DFT results

| compound | space group | theory | mass per unit volume [g/cm^3] | average nearest-neighbour interatomic distance [angstrom] | cell parameter a [angstrom] | b-axis lattice constant [angstrom] | cell parameter along the c axis [angstrom] | average distance from the Br site to its first coordination shell [angstrom] |
|---|---|---|---|---|---|---|---|---|
| C7H6BrN3O4S2 | P1 | r²SCAN+D3(BJ) | 2.163 | 1.258 | 4.840 | 6.422 | 8.903 | 1.888 |